First-principles data

Calculations on an O vacancy near the interface of amorphous SiO2 on amorphous InGaZnO4 (3.3 Å into the amorphous InGaZnO4 from interface 1) with TASK (remark: one site in one model; a metastable level in HSE06; the glass itself may hold the carrier; includes a wider rearrangement of the stack; the same calculation in HSE06 missed its lab check) yield a thermodynamic transition level ε(+1/0) relative to the valence band maximum of amorphous InGaZnO4 of 1.76 eV.
Calculations on N-decorated O vacancy near the interface of amorphous Al2O3 on amorphous InGaZnO4 (in the amorphous InGaZnO4, 2.4 Å away from interface 1) with TASK (remark: one site in one model; a metastable level in HSE06; the glass itself may hold the carrier; the same calculation in HSE06 missed its lab check) yield a thermodynamic transition level ε(0/-1) relative to the valence band maximum of amorphous InGaZnO4 of 0.75 eV.